- Al₂Ga₃P₃Sb₂ (Imm2), under biaxial strain of -3% in the (001) plane: PET-OMat-S (machine-learned potential) lowest optical phonon frequency at Γ (imaginary shown as negative) 44.48 cm^-1